amorphous SiO2 with 1.4 free OH per nm², etch step (*O)2SiF2 + HF(g) + HF(g) → (*O)SiF3 + *OH + HF(g) (HF breaking the Si-O back bond, with a second HF as the proton's relay; once the site has reacted with 1 HF), at the Si that starts bonded to F at 1.58, F at 1.58, O at 1.59 and O at 1.60 Å, whose 1.60 Å bond breaks, 1.45 nm² cell by r2SCAN+rVV10 (remark: a lower adsorbed state, with the proton already passed, may exist; one patch of a glass that a learned potential made; one site of one small amorphous model; the surface is metastable, as it has a lower form) => zero-point correction to the activation barrier (from the adsorbed state) -0.09 eV, zero-point correction to the co-adsorption energy of both molecules before reaction 0.17 eV
NiSi (space group Pnma), Ge on Si's site by PBEsol on r2SCAN geometries (remark: not checked against measurements) => solution energy (against bulk Ge and bulk Si) 0.53 eV
dissociative ionization of gaseous Co(SiCl3)(CO) to Co(CO)⁺ + SiCl3 + 2e⁻ by electron impact by B2GP-PLYP-D3(BJ)//ωB97X-D3(BJ) (remark: not checked against measurements) => thermochemical threshold energy at 0 K 9.87 eV
GaInO4Zn (space group P2/m, no. 10), vacancy-hydrogen pair (Va_In–H_i), Ga and Zn ordered in rows, charge -2, on the In site with 6 O at 2.15 to 2.21 Å by r2SCAN (remark: such values missed their lab check) => initial-state O 1s binding-energy shift from the perfect crystal (one atom 1.5 Å from the defect's centre) 0.41 eV, initial-state O 1s binding-energy shift from the perfect crystal (mean over 2 atoms 2.5 Å from the defect's centre, the lower in value of 2 sorts there) -1.40 eV, initial-state O 1s binding-energy shift from the perfect crystal (mean over 2 atoms 2.5 Å from the defect's centre, the higher in value of 2 sorts there) -1.31 eV, initial-state O 1s binding-energy shift from the perfect crystal (one atom 3.0 Å from the defect's centre, the lower in value of 2 sorts there) -1.71 eV, initial-state O 1s binding-energy shift from the perfect crystal (one atom 3.0 Å from the defect's centre, the higher in value of 2 sorts there) -0.51 eV, initial-state O 1s binding-energy shift from the perfect crystal (one atom 3.7 Å from the defect's centre) -0.57 eV
interstitial H in a non-crystalline In-Ga-Zn mixed oxide (In:Ga:Zn = 1:1:2 by moles of metal), 162-atom sample no. 8, Fermi level at the conduction band minimum, against ½H2 by HISS (remark: a learned potential made the glass; not checked against measurements; includes a lasting rearrangement of the glass) => formation energy at the most stable site (charge -1, as a hydroxyl beside two trapped electrons) -0.35 eV
free-standing (010) slab of monoclinic (P21/c) Hf0.5Zr0.5O2 with 6 cation layers, Hf and Zr in alternate planes, with 2 H2O taken up on each face per 27 Å² cell by one-shot HSE06 on r2SCAN+rVV10 orbitals and geometries (remark: not checked against measurements; sensitive to the arrangement of H; the k-mesh can miss a band edge) => electron affinity (from the bulk band edge, mean of both faces) 1.29 eV
HfO2(-111) (monoclinic, hydroxylated, 2.3 terminal OH nm⁻² + 2.3 bridging OH nm⁻²), surface Hf atom (bonded to 6 O, and to N of the adsorbate; 1.7 Å below the adsorbate-free surface's top heavy atom; one of 2 alike) beside intact adsorbed Zr(NMe2)4, coverage 0.76 per nm² by PBEsol ΔSCF on r2SCAN+rVV10 geometries (remark: its lab check passed, but had no case like this; its calibration, in a metal, may not carry over; at best metastable, as a reacted form is lower; less sure for a transition metal in a compound) => core-level Hf 4f7/2 binding energy (from the vacuum level of the adsorbate-free surface, calibrated to one measured line) 20.90 eV
N_O defect in a-In-Ga-Zn-O with a cation ratio of In:Ga:Zn = 10:1:1, at an O site originally bonded to Zn at 1.97 Å, In at 2.13 Å, Ga at 2.15 Å, In at 2.21 Å, Fermi level at the conduction band minimum, against ½N2 and ½O2 by r2SCAN (remark: a learned potential made the glass; not checked against measurements, and a related check on crystals missed; a single hole may be bound too weakly; one site in one model) => formation energy (charge 0) 4.54 eV
Ir3ScSi7 (space group R-3c, no. 167), r2SCAN structure by r2SCAN + Boltzmann transport with a constant mean free path (remark: not checked against measurements; its Fermi surface is small, so slight doping could change this greatly) => transverse orbital magnetoresistance Δρ/ρ (averaged over three axes, with field times mean free path at 100 T nm) 2.4 %, transverse orbital magnetoresistance Δρ/ρ (averaged over three axes, with field times mean free path at 1000 T nm) 170 %, longitudinal orbital magnetoresistance Δρ/ρ (averaged over three axes, with field times mean free path at 100 T nm) 0.46 %, longitudinal orbital magnetoresistance Δρ/ρ (averaged over three axes, with field times mean free path at 1000 T nm) 11 %
intermediate in the gas-phase ligand-exchange reaction NbF5 + Al(CH3)3 → Nb(CH3)F4 + Al(CH3)2F, singlet, with both the old and the new bonds by ωB97M-V//ωB97X-D3(BJ) (remark: not checked against measurements) => enthalpy at 298 K relative to the separated reactants -103.4 kJ/mol
c-[CCCH2CH2CH(O)CH]* → CCH2CH2CH(O)CHC* on W(110) by harmonic transition-state theory on optB88-vdW//rev-vdW-DF2 (remark: the same calculation in rev-vdW-DF2 missed its lab check on barriers) => log10 of the forward rate constant in s⁻¹ (200 °C) 4.9, log10 of the forward rate constant in s⁻¹ (300 °C) 6.4, log10 of the forward rate constant in s⁻¹ (400 °C) 7.4, log10 of the backward rate constant in s⁻¹ (300 °C) 2.9
Co(CH2CHCH2)(ads) → Co(CH2CHCH)(ads) + H(ads) on the Co(0001) surface by harmonic transition-state theory on optB88-vdW//rev-vdW-DF2 (remark: the same calculation in rev-vdW-DF2 missed its lab check on barriers) => log10 of the forward rate constant in s⁻¹ (200 °C) 7.5, log10 of the forward rate constant in s⁻¹ (300 °C) 8.5, log10 of the forward rate constant in s⁻¹ (400 °C) 9.2, log10 of the backward rate constant in s⁻¹ (300 °C, per site at unit coverages) 7.8
rutile O2Ti (space group P42/mnm, no. 136), gold substitutional on titanium (Au_Ti) by DD-RSH-CAM => distance from the Au atom to its nearest neighbour, O (charge -3) 2.20 Å, displacement of the Au atom from the lattice site (charge -3) 0.00 Å
elementary step BC* → C* + B* over the aluminum-terminated (110) facet of Al3Ti by optB88-vdW//rev-vdW-DF2 (remark: not checked against measurements; the surface itself rearranges) => reaction energy (each species adsorbed separately) 1.54 eV
regular Hf-O bond near the interface of HfO2 on Si(001), 1.7 Å into the amorphous HfO2 from interface 1, the upper (001) face of Si against HfO2, total charge 0, reaction: among the atoms of Hf-O + H2, a step that breaks Si-O and H-H and forms Si-H, O-Hf and O-H by HSE06 (remark: one path at one site in one model; an end point may not be fully relaxed; the path dips below its start; not checked against measurements) => reaction energy (final less initial state) 1.24 eV
otherwise H-covered Si(001)-2×1 with unrebonded SB steps, reaction GeCl2(g) → GeCl2* (addition to dangling bonds; the Ge atom bridges the two sites) at two neighbouring atoms of a step's edge (bare Si and bare Si), 4.73 nm² cell by r2SCAN+rVV10 (remark: one of the step's bonds has already formed) => zero-point correction to the adsorption energy before reaction 0.03 eV